First-principles data

SOGGA gives the neutral point defect Ag_In in Ni4AgIn intermetallic (F-43m) (24-atom cell, from the pure elements) (remark: doubtful: it includes the strain energy of another functional's geometry) a formation energy of 0.98 eV.

HSE predicts that the neutral point defect P_i in In2Al3P4Sb (Cm) (30-atom cell, from the pure elements) (remark: doubtful: it includes the strain energy of another functional's geometry) has a formation energy of 2.68 eV.

LDA gives the neutral point defect V_Se (next to 3 Cd and 1 Mg) in Mg3Cd4S4Se3 (P1) (28-atom cell, from the pure elements) (remark: doubtful: it includes the strain energy of another functional's geometry) a formation energy of 3.36 eV.

AM05 gives the neutral point defect V_In (site 4 of 4) in indium gallium aluminum nitride In4GaAl2N7 (Cm) (28-atom cell, from the pure elements) (remark: doubtful: it includes the strain energy of another functional's geometry) a formation energy of 6.21 eV.

r²SCAN predicts that the neutral point defect V_Y in yttrium silver sulfide YAgS2 (Pnma) (32-atom cell, from the pure elements) has a formation energy of 8.63 eV.

GGA-PBEsol gives the neutral point defect V_Zn (site 1 of 3) in ordered Cd0.25Zn0.75S (R3m) (32-atom cell, from the pure elements) (remark: doubtful) a formation energy of 3.93 eV.

HSE gives the neutral point defect V_Mg in Mg2AuIn intermetallic (P4/mmm) (32-atom cell, from the pure elements) (remark: doubtful: it includes the strain energy of another functional's geometry) a formation energy of 1.08 eV.

LDA predicts that the neutral point defect V_Mg (site 1 of 2) in magnesium lead tin sulfide Mg2Pb2SnS5 (R3m) (30-atom cell, from the pure elements) (remark: doubtful: it includes the strain energy of another functional's geometry) has a formation energy of 3.27 eV.